Relaxed structures from a DFT study of Cl on Te's site at the Te core of the 30° Shockley partial in ZnTe (F-43m)

They can include metastable forms and reference structures, such as a clean host or a free molecule. Learned potentials proposed many of the starting structures, and made any amorphous part.

The defect in the dipole's cell (ClTe287Zn288, charge -1), relaxed in r2SCAN:
576
Lattice="23.1802 -21.2111 1.0321 21.8721 21.2111 -1.1864 0 0 17.2967" pbc="T T T"
Zn 14.386 10.989 -0.456
Zn 29.391 11.069 -0.518
Te 29.392 13.698 -0.473
Te 16.928 6.579 -0.398
Te 24.451 6.613 -0.359
Zn 19.427 7.467 -0.357
Zn 26.936 7.511 -0.414
Te 19.414 10.12 -0.38
Te 26.91 10.154 -0.428
Zn 21.912 11.013 -0.374
Te 14.42 13.651 -0.436
Zn 16.93 14.533 -0.355
Zn 24.424 14.563 -0.372
Zn 24.524 3.967 -0.279
Te 21.927 13.662 -0.341
Te 24.467 17.209 -0.291
Zn 19.506 18.088 -0.245
Zn 22.22 0.433 -0.095
Zn 14.725 0.335 0.004
Zn 19.912 -3.1 0.11
Zn 27.426 -3.093 0.133
Te 17.441 -3.995 0.195
Te 32.6 -3.896 0.264
Te 15.013 -7.53 0.389
Zn 32.572 -6.567 0.36
Zn 12.475 -3.073 0.406
Zn 10.015 -6.626 0.617
Te 10.001 -4.013 0.683
Zn 35.145 -3.014 0.701
Te 40.175 -4.026 0.765
Zn 5.091 -3.088 0.837
Te 42.845 -0.466 0.921
Te 5.189 -0.438 0.964
Zn 40.375 0.438 0.986
Zn 2.737 0.465 1.045
Te 35.227 -0.388 1.074
Te 40.541 3.087 1.207
Zn 5.505 3.992 1.268
Zn 35.6 4.049 1.394
Te 35.659 6.683 1.434
Zn 8.103 7.48 1.444
Te 10.685 2.975 1.526
Te 33.13 3.231 1.575
Zn 30.656 7.584 1.615
Te 30.646 10.212 1.628
Zn 13.167 3.91 1.701
Te 13.151 6.577 1.657
Te 28.195 6.635 1.737
Zn 15.657 7.459 1.749
Te 15.654 10.118 1.718
Zn 25.662 11.037 1.742
Zn 28.156 14.587 1.704
Zn 28.264 3.985 1.831
Te 20.703 6.605 1.813
Zn 23.196 7.492 1.804
Te 23.169 10.14 1.785
Zn 18.157 11.002 1.778
Te 18.182 13.656 1.809
Te 25.666 13.681 1.779
Zn 20.684 14.549 1.827
Te 18.287 3.07 1.867
Te 25.788 3.087 1.888
Zn 20.774 3.956 1.891
Te 20.74 17.199 1.909
Zn 23.242 18.108 1.886
Te 30.829 -0.457 1.95
Zn 11.162 0.305 1.97
Te 23.484 -0.452 2.083
Zn 18.503 0.428 2.086
Zn 25.959 0.443 2.058
Te 16.052 -0.473 2.164
Te 26.152 -18.097 2.286
Zn 21.162 -17.219 2.326
Te 21.175 -3.982 2.28
Te 28.713 -3.976 2.316
Zn 23.659 -3.095 2.256
Zn 31.211 -3.052 2.338
Te 21.242 -14.572 2.402
Te 28.75 -14.563 2.389
Zn 23.742 -13.681 2.373
Te 23.768 -11.032 2.397
Zn 18.774 -10.154 2.448
Zn 26.271 -10.15 2.404
Te 18.753 -7.513 2.428
Te 26.261 -7.501 2.371
Zn 21.24 -6.626 2.367
Zn 28.765 -6.622 2.415
Zn 16.174 -3.108 2.353
Zn 16.279 -13.673 2.504
Te 31.303 -11.059 2.482
Te 16.285 -11.037 2.537
Te 33.83 -7.495 2.545
Te 13.72 -4.026 2.526
Zn 33.124 0.722 2.524
Zn 33.81 -10.168 2.593
Zn 13.757 -6.649 2.559
Zn 11.277 -10.145 2.701
Zn 36.351 -6.649 2.75
Te 11.265 -7.517 2.75
Te 36.414 -3.995 2.835
Zn 8.804 -3.083 2.887
Zn 38.941 -3.12 2.937
Te 6.31 -3.988 2.975
Te 8.865 -0.454 3.123
Te 39.142 -0.473 3.131
Zn 44.082 0.45 3.101
Zn 6.443 0.503 3.111
Te 1.498 -0.447 3.199
Zn 36.649 0.382 3.217
Te 6.766 3.131 3.434
Zn 39.292 3.98 3.382
Te 36.82 3.066 3.497
Zn 9.347 3.952 3.576
Te 9.347 6.615 3.635
Zn 34.412 7.569 3.611
Te 11.884 10.137 3.748
Zn 31.975 4.132 3.777
Te 31.91 6.751 3.761
Zn 11.87 7.464 3.793
Zn 29.396 11.074 3.806
Te 14.509 3.057 3.916
Te 16.936 6.599 3.929
Zn 26.944 7.516 3.903
Te 19.418 10.131 3.945
Te 26.913 10.16 3.895
Zn 14.395 11.005 3.872
Te 14.424 13.663 3.889
Te 29.395 13.706 3.851
Te 29.541 3.086 3.96
Zn 17.001 3.947 4.008
Zn 24.532 3.971 4.042
Te 24.458 6.618 3.966
Zn 19.436 7.48 3.969
Zn 21.917 11.021 3.95
Te 21.931 13.67 3.983
Zn 16.934 14.54 3.974
Zn 24.428 14.571 3.952
Te 24.474 17.218 4.033
Te 22.051 3.081 4.068
Zn 19.51 18.093 4.086
Te 27.207 -0.445 4.242
Zn 22.238 0.438 4.236
Zn 29.699 0.409 4.173
Te 12.373 -0.49 4.292
Te 19.772 -0.456 4.262
Zn 14.805 0.436 4.316
Te 24.932 -3.976 4.432
Zn 19.912 -3.098 4.433
Zn 27.427 -3.083 4.45
Te 22.399 -18.11 4.475
Zn 24.906 -17.206 4.45
Te 24.992 -14.555 4.529
Zn 27.503 -13.67 4.549
Te 22.5 -7.505 4.532
Zn 24.996 -6.622 4.524
Te 17.44 -3.992 4.512
Te 17.508 -14.581 4.647
Zn 20 -13.69 4.574
Te 20.021 -11.042 4.602
Te 27.54 -11.014 4.57
Zn 22.516 -10.153 4.561
Zn 30.055 -10.136 4.628
Te 30.07 -7.471 4.588
Zn 17.496 -6.63 4.592
Te 32.609 -3.862 4.557
Zn 15.035 -10.157 4.71
Te 15.016 -7.527 4.706
Zn 32.577 -6.535 4.671
Zn 12.469 -3.098 4.682
Te 12.537 -11.011 4.842
Zn 10.022 -6.635 4.936
Zn 33.235 0.721 4.879
Te 10.009 -4.009 5.021
Zn 35.177 -3.085 5.005
Te 40.179 -4.02 5.098
Zn 5.097 -3.076 5.154
Te 42.851 -0.462 5.26
Te 5.209 -0.422 5.277
Zn 40.376 0.437 5.315
Te 35.526 -0.492 5.443
Zn 10.13 0.39 5.391
Zn 2.748 0.469 5.368
Te 40.544 3.088 5.523
Zn 5.493 4.007 5.587
Zn 35.637 4.06 5.668
Te 35.673 6.691 5.745
Te 10.571 3.032 5.761
Zn 8.088 7.518 5.778
Te 33.188 3.212 5.908
Zn 30.659 7.586 5.933
Zn 13.135 3.851 6.014
Te 13.126 6.541 5.979
Te 15.646 10.106 6.044
Te 30.648 10.214 5.956
Zn 28.157 14.59 6.028
Zn 28.273 3.985 6.088
Te 20.705 6.607 6.138
Te 28.198 6.636 6.057
Zn 15.634 7.442 6.073
Zn 23.197 7.495 6.125
Te 23.171 10.143 6.109
Zn 18.152 10.996 6.104
Zn 25.663 11.039 6.065
Te 18.183 13.651 6.135
Te 25.667 13.684 6.103
Te 18.292 3.071 6.193
Te 25.795 3.09 6.21
Zn 20.778 3.959 6.215
Zn 20.686 14.548 6.153
Te 20.748 17.199 6.237
Zn 23.252 18.111 6.214
Te 31.114 -0.356 6.321
Te 23.489 -0.45 6.42
Zn 18.509 0.427 6.406
Zn 25.96 0.445 6.381
Te 16.056 -0.464 6.484
Te 26.147 -18.092 6.606
Zn 21.166 -17.218 6.649
Te 21.178 -3.979 6.604
Te 28.752 -3.941 6.627
Zn 23.664 -3.093 6.579
Zn 31.243 -2.978 6.627
Te 21.248 -14.57 6.725
Te 28.746 -14.551 6.716
Zn 23.748 -13.676 6.697
Te 23.778 -11.025 6.72
Zn 26.281 -10.138 6.728
Te 18.754 -7.51 6.75
Te 26.28 -7.485 6.693
Zn 21.242 -6.623 6.691
Zn 28.787 -6.596 6.73
Zn 16.165 -3.106 6.66
Zn 16.29 -13.662 6.821
Te 31.298 -11.031 6.811
Zn 18.779 -10.15 6.77
Te 13.711 -4.018 6.838
Te 16.287 -11.025 6.862
Zn 33.809 -10.156 6.919
Te 33.828 -7.484 6.864
Zn 13.764 -6.637 6.87
Zn 11.28 -10.147 7.02
Te 11.273 -7.519 7.07
Zn 36.356 -6.67 7.087
Te 36.418 -4.019 7.177
Zn 8.805 -3.085 7.22
Te 6.311 -3.983 7.297
Zn 38.939 -3.13 7.271
Zn 44.101 0.45 7.433
Te 8.85 -0.452 7.501
Te 39.176 -0.478 7.496
Te 1.524 -0.444 7.533
Zn 6.425 0.475 7.462
Zn 36.737 0.479 7.56
Zn 39.34 3.998 7.706
Te 6.729 3.117 7.756
Te 36.853 3.119 7.813
Zn 9.284 3.954 7.873
Zn 34.423 7.564 7.918
Zn 31.932 4.104 8.028
Te 9.334 6.616 7.953
Te 31.921 6.727 8.078
Zn 11.863 7.452 8.114
Te 11.88 10.127 8.07
Zn 29.392 11.069 8.13
Te 14.485 3.026 8.23
Te 16.925 6.586 8.25
Zn 26.939 7.512 8.219
Te 26.91 10.156 8.219
Zn 14.393 10.989 8.201
Te 14.426 13.648 8.224
Te 29.391 13.7 8.175
Te 29.51 3.12 8.277
Zn 16.975 3.933 8.32
Te 24.453 6.618 8.291
Zn 19.426 7.472 8.289
Te 19.415 10.124 8.269
Zn 21.914 11.018 8.274
Te 21.933 13.667 8.309
Zn 16.936 14.529 8.302
Zn 24.43 14.569 8.278
Zn 29.732 0.478 8.399
Te 22.046 3.079 8.393
Zn 24.528 3.972 8.357
Te 24.481 17.216 8.361
Zn 19.513 18.086 8.413
Te 12.402 -0.592 8.522
Te 27.262 -0.439 8.546
Te 19.754 -0.457 8.597
Zn 14.755 0.395 8.639
Zn 22.225 0.436 8.564
Te 22.403 -18.109 8.802
Zn 24.911 -17.207 8.779
Zn 25.008 -6.616 8.845
Te 17.438 -3.997 8.822
Te 24.951 -3.967 8.754
Zn 19.911 -3.099 8.756
Zn 27.451 -3.083 8.761
Te 24.993 -14.556 8.857
Zn 20.014 -13.681 8.897
Zn 27.503 -13.671 8.881
Te 20.029 -11.034 8.924
Te 27.539 -11.014 8.899
Zn 22.525 -10.147 8.884
Te 22.51 -7.499 8.854
Te 30.065 -7.468 8.916
Zn 17.494 -6.635 8.913
Te 32.587 -3.882 8.877
Te 17.521 -14.568 8.967
Zn 15.031 -10.145 9.034
Zn 30.051 -10.133 8.963
Te 15.005 -7.51 9.036
Zn 32.576 -6.561 8.998
Zn 12.486 -3.1 9.047
Te 12.536 -11.015 9.164
Zn 10.018 -6.656 9.253
Te 10.023 -4.034 9.335
Zn 35.125 -3.136 9.319
Te 40.182 -4.028 9.427
Zn 5.107 -3.082 9.486
Te 42.862 -0.468 9.592
Te 5.231 -0.43 9.643
Zn 10.334 0.442 9.643
Te 35.396 -0.46 9.677
Zn 40.401 0.444 9.663
Zn 2.763 0.465 9.716
Te 40.557 3.093 9.857
Zn 5.494 3.995 9.928
Te 10.568 3.066 10.049
Zn 35.694 4.078 9.995
Zn 33.182 0.731 10.15
Te 35.67 6.7 10.069
Zn 8.09 7.501 10.114
Te 33.18 3.289 10.226
Zn 30.663 7.577 10.249
Zn 13.126 3.85 10.32
Te 13.126 6.534 10.303
Te 30.65 10.206 10.277
Zn 28.248 4.003 10.424
Te 28.195 6.645 10.381
Zn 15.634 7.429 10.401
Zn 23.185 7.491 10.449
Te 15.645 10.094 10.374
Te 23.166 10.138 10.433
Zn 18.149 10.986 10.431
Zn 25.66 11.037 10.388
Te 25.671 13.682 10.428
Zn 28.164 14.587 10.356
Te 18.265 3.055 10.512
Te 25.786 3.089 10.529
Zn 20.757 3.95 10.536
Te 20.691 6.598 10.461
Te 18.18 13.642 10.463
Zn 20.682 14.539 10.479
Zn 23.244 18.102 10.537
Te 20.742 17.19 10.564
Te 23.508 -0.45 10.731
Te 30.963 -0.435 10.677
Zn 18.481 0.417 10.746
Zn 25.984 0.447 10.684
Te 16.025 -0.504 10.804
Te 26.149 -18.095 10.939
Te 21.183 -3.98 10.923
Zn 23.67 -3.094 10.899
Zn 21.18 -17.214 10.98
Te 28.747 -14.562 11.048
Zn 23.751 -13.675 11.025
Te 23.777 -11.025 11.047
Te 26.277 -7.488 11.02
Zn 21.246 -6.624 11.012
Te 28.745 -3.953 10.962
Zn 16.194 -3.136 10.988
Zn 31.265 -3.093 10.999
Te 21.25 -14.567 11.052
Zn 16.298 -13.662 11.141
Te 31.298 -11.044 11.14
Zn 18.781 -10.15 11.092
Zn 26.281 -10.142 11.058
Te 18.757 -7.51 11.071
Zn 28.785 -6.613 11.065
Te 16.288 -11.028 11.179
Zn 33.81 -10.171 11.246
Te 33.827 -7.496 11.192
Zn 13.755 -6.646 11.219
Te 13.725 -4.013 11.187
Zn 11.281 -10.153 11.345
Te 11.269 -7.523 11.397
Zn 36.349 -6.664 11.407
Te 36.401 -4 11.494
Zn 8.835 -3.134 11.534
Te 6.328 -3.985 11.627
Zn 38.933 -3.13 11.589
Te 9.012 -0.479 11.732
Te 39.104 -0.469 11.796
Zn 6.533 0.45 11.803
Zn 44.088 0.451 11.766
Te 1.5 -0.452 11.852
Zn 36.657 0.488 11.866
Zn 39.342 3.999 12.033
Te 6.758 3.097 12.087
Te 36.842 3.119 12.148
Zn 9.313 3.925 12.222
Te 9.344 6.589 12.288
Zn 34.424 7.562 12.257
Zn 31.897 4.11 12.412
Te 31.918 6.726 12.404
Zn 11.867 7.439 12.443
Te 11.88 10.116 12.397
Zn 26.935 7.523 12.545
Te 26.916 10.166 12.541
Zn 14.388 10.993 12.523
Zn 29.4 11.082 12.451
Te 14.417 13.656 12.546
Te 29.41 13.717 12.501
Te 14.418 2.918 12.551
Te 29.485 3.123 12.608
Zn 16.929 3.863 12.648
Te 16.899 6.532 12.576
Te 24.451 6.62 12.61
Zn 19.402 7.441 12.616
Te 19.403 10.098 12.594
Zn 21.902 11 12.599
Te 21.925 13.652 12.632
Zn 16.929 14.533 12.623
Zn 24.422 14.556 12.601
Te 22.039 3.077 12.708
Zn 24.518 3.975 12.679
Te 24.47 17.203 12.68
Zn 19.503 18.088 12.734
Zn 29.68 0.497 12.817
Te 19.762 -0.465 12.906
Te 27.232 -0.446 12.876
Zn 22.227 0.435 12.868
Zn 14.726 0.286 12.95
Te 22.406 -18.109 13.134
Zn 24.915 -17.208 13.113
Te 24.944 -3.97 13.08
Zn 19.918 -3.107 13.078
Zn 27.445 -3.093 13.099
Te 24.993 -14.558 13.184
Zn 20.009 -13.682 13.223
Zn 27.506 -13.679 13.213
Te 20.024 -11.036 13.25
Te 27.538 -11.022 13.227
Zn 22.52 -10.149 13.209
Te 22.505 -7.501 13.179
Te 30.062 -7.486 13.248
Zn 17.5 -6.642 13.239
Zn 25.003 -6.62 13.172
Te 17.446 -4.004 13.158
Te 32.589 -3.905 13.232
Cl 12.58 -0.76 13.18
Te 17.513 -14.568 13.294
Zn 30.054 -10.156 13.299
Zn 32.574 -6.589 13.333
Zn 15.035 -10.166 13.356
Te 15.017 -7.535 13.357
Zn 12.546 -3.15 13.387
Te 12.534 -11.02 13.491
Zn 10.044 -6.625 13.584
Te 10.056 -3.988 13.674
Te 40.17 -4.023 13.748
Zn 35.128 -3.123 13.656
Zn 5.094 -3.096 13.809
Te 42.822 -0.464 13.907
Te 5.21 -0.447 13.914
Te 35.37 -0.452 14.013
Zn 9.901 0.415 14.038
Zn 40.346 0.441 13.983
Zn 2.757 0.465 14.008
Te 40.542 3.089 14.185
Zn 5.519 3.978 14.268
Zn 35.681 4.071 14.348
Te 10.605 2.956 14.374
Te 35.665 6.694 14.404
Zn 33.159 0.731 14.549
Zn 8.109 7.457 14.466
Te 33.165 3.291 14.571
Te 13.121 6.503 14.626
Zn 30.654 7.584 14.581
Te 30.647 10.211 14.598
Zn 13.179 3.813 14.69
Te 28.187 6.65 14.703
Zn 15.628 7.418 14.722
Te 15.64 10.086 14.691
Zn 25.656 11.027 14.715
Zn 28.148 14.572 14.68
Te 18.269 3.054 14.834
Te 25.769 3.089 14.849
Zn 28.228 4.012 14.774
Te 20.693 6.593 14.784
Zn 23.187 7.484 14.774
Te 23.163 10.131 14.757
Zn 18.145 10.982 14.751
Te 18.178 13.64 14.78
Te 25.659 13.669 14.751
Zn 20.68 14.539 14.799
Zn 20.761 3.945 14.858
Te 20.742 17.191 14.88
Zn 23.244 18.104 14.857
Te 23.471 -0.456 15.047
Te 30.938 -0.444 15.009
Zn 18.48 0.416 15.04
Zn 25.933 0.447 15.007
Te 16.022 -0.495 15.126
Zn 23.66 -3.099 15.225
Te 26.162 -18.1 15.264
Zn 21.168 -17.217 15.304
Zn 23.743 -13.678 15.349
Te 26.271 -7.491 15.345
Zn 21.24 -6.628 15.339
Te 21.175 -3.984 15.252
Te 28.735 -3.957 15.293
Zn 16.191 -3.129 15.321
Te 21.242 -14.57 15.376
Te 28.755 -14.577 15.373
Te 23.772 -11.028 15.37
Zn 18.776 -10.153 15.42
Zn 26.275 -10.144 15.381
Te 18.752 -7.513 15.401
Zn 28.779 -6.616 15.393
Zn 31.256 -3.107 15.354
Zn 16.292 -13.666 15.475
Te 31.304 -11.076 15.472
Te 16.284 -11.033 15.509
Te 33.825 -7.505 15.523
Zn 13.763 -6.666 15.528
Te 13.742 -4.043 15.533
Zn 33.807 -10.179 15.572
Zn 11.278 -10.148 15.673
Te 11.268 -7.519 15.728
Zn 36.343 -6.65 15.734
Te 36.388 -3.988 15.831
Zn 8.767 -3.071 15.841
Te 6.294 -4.011 15.947
Zn 38.921 -3.124 15.914
Te 39.078 -0.467 16.125
Zn 6.462 0.404 16.091
Zn 44.091 0.447 16.069
Te 8.868 -0.503 16.182
Te 1.508 -0.45 16.16
Zn 36.609 0.464 16.287
Te 6.761 3.062 16.422
Zn 39.316 3.991 16.363
Te 36.824 3.112 16.494
Zn 9.354 3.773 16.587
Te 9.363 6.495 16.624
Zn 34.414 7.561 16.595
Te 31.906 6.737 16.725
Te 11.877 10.107 16.718
Zn 31.891 4.118 16.782
Zn 11.859 7.427 16.765
Te 14.495 3.002 16.905
Te 29.471 3.123 16.925
Te 22.042 3.076 17.036
Zn 16.976 3.923 16.976
Te 12.329 -0.557 17.144
Zn 29.612 0.49 17.126
Te 19.748 -0.459 17.225
Te 27.17 -0.453 17.179
Zn 24.911 -17.211 17.428
Te 24.93 -3.978 17.403
Te 22.402 -18.112 17.451
Te 24.989 -14.56 17.504
Zn 20.001 -13.686 17.549
Zn 27.502 -13.678 17.526
Te 27.536 -11.022 17.545
Zn 22.515 -10.153 17.533
Te 22.499 -7.506 17.504
Zn 24.994 -6.625 17.497
Te 17.508 -14.575 17.622
Te 20.02 -11.04 17.575
Zn 30.051 -10.146 17.609
Te 30.061 -7.482 17.569
Zn 17.494 -6.634 17.567
Zn 15.031 -10.161 17.687
Te 12.532 -11.018 17.816
